First-principles data

| compound | system | functional | remark | transition level above valence band of amorphous In2O3 (+3/+2) [eV] |
|---|---|---|---|---|
| N_O with added F near the a-HfO2/a-In2O3 interface | 0.6 Å into the amorphous In2O3 from interface 1 | r2SCAN | one site in one model; one charge is only metastable; the glass itself may hold the carrier; the defect moves or rebonds away from this site; includes a wider rearrangement of the stack; an unsure charge correction; its depth differs with its charge; the same calculation in HSE06 missed its lab check | 1.91 |